Calculated properties

Crystal & Symmetry & Case & Method & Result \\
\hline
orthorhombic SnNa2K3P3 & Cmce & 119Sn Mössbauer spectrum & r²SCAN+rVV10 & δ(Sn) relative to CaSnO3 or SnO2 1.58 mm/s; quadrupole splitting ΔEQ of Sn 0.66 mm/s; EFG Vzz (Sn) -7.30 ×10²¹ V/m²; electric field gradient asymmetry η at the tin nucleus 0.77 \\
orthorhombic BiBa7Se5 & Cmcm & - & r²SCAN+rVV10 & volume scaling exponent of the magnetic moment 0.02; incompressibility K 33.5 GPa \\
RbAgPu2Se4 & Cmcm & - & r²SCAN+rVV10 & magnetic polarization J 0.51 T \\
AlCr4S8 & F-43m & - & r²SCAN & mean Bader atomic volume of aluminum 5.5 Å³; mean Bader atomic volume of chromium 9.5 Å³; mean Bader atomic volume of sulfur 24.7 Å³ \\